Simulation summary

OFR2 gives Ba3Sc2NbO9 (P-3m1) an electronic DOS in a window of about ±0.4 eV centered on the Fermi energy of 0.553 states/eV per atom.